| Compound | Space group | System | Functional | Remark | Result |
|---|---|---|---|---|---|
| Sn$_4$SSe$_2$Te | Pm | - | rev-vdW-DF2 | - | m$_h$* (harmonic average over directions) 0.259 m_0 |
| Ge5STe4 | Cm | - | DFT (PBE) | - | m$_h$* (harmonic average over directions) 0.053 m_0 |
| Sb$_3$GaSeS$_3$Te$_2$ | Cm | - | r2SCAN+D3(BJ) | - | m$_h$* (harmonic average over directions) 0.581 m_0 |
| Mg$_3$As$_2$ (magnesium arsenide) | Pn-3m | - | DFT (PBE) | - | m$_h$* (harmonic average over directions) 0.504 m_0 |
| KLiTa2O6 | R3 | - | mBJ | - | m$_h$* (harmonic average over directions) 1.880 m_0 |
| HfPbSi$_4$N$_8$ | R3m | - | GFN1-xTB (tight binding) | doubtful | m$_h$* (harmonic average over directions) 2.345 m_0 |
| MoW2S6 | Cm | sheet, 2 layers | DFT (PBE) | - | m$_h$* (harmonic average over directions) 1.101 m_0 |
| In$_9$AlGa$_2$Se$_{12}$ (indium aluminum gallium selenide) | P31m | - | rev-vdW-DF2 | - | m$_h$* (harmonic average over directions) 0.123 m_0 |
| Cs$_2$TiBrI$_4$Cl | Cm | - | DFT-LDA | - | m$_h$* (harmonic average over directions) 0.516 m_0; alloy formation enthalpy from the I4mm parent compounds Cs$_2$TiBrI$_5$ and Cs$_2$TiBrCl$_5$ 10.21 meV/atom |
| Bi$_2$Te$_3$ (bismuth telluride) | R-3m | 2D sheet, layer number N = 1 | PBE+D3(BJ) | - | m$_h$* (harmonic average over directions) 0.580 m_0 |
| MgCd3O4 | Amm2 | - | r2SCAN meta-GGA | - | m$_h$* (harmonic average over directions) 0.475 m_0 |
| SnGeSe$_2$S$_2$ | C2 | - | PBE+D3(BJ) | doubtful | m$_h$* (harmonic average over directions) 0.730 m_0 |
| Cd₄Zn₂SeSTe₄ | C2 | - | PBE+D4 | - | m$_h$* (harmonic average over directions) 0.151 m_0 |
| LiSr$_3$AsO$_6$ | R-3c | - | PBEsol+D3 | - | m$_h$* (harmonic average over directions) 1.984 m_0 |
| Mg$_2$SiGeAs$_4$ | I-4 | - | r2SCAN meta-GGA | - | m$_h$* (harmonic average over directions) 0.248 m_0; isotropic shear modulus μ (Hill approximation) 31.00 GPa; Young's modulus (Voigt–Reuss–Hill average) 79.91 GPa; alloy formation enthalpy from the I-42d parent compounds MgGeAs$_2$ and MgSiAs$_2$ -0.466 meV/atom; isotropic Poisson ratio (VRH) 0.289; polycrystalline longitudinal sound velocity 5.185 km/s |
| Ga$_{10}$AlSbP$_{12}$ | P1 | - | revPBE | - | m$_h$* (harmonic average over directions) 0.859 m_0 |